Computed values

r²SCAN gives Bi2LaO4I (P4/mmm) a computed widest gap near the Fermi level of 1.592 eV and a computed gap between filled and empty levels of 1.592 eV.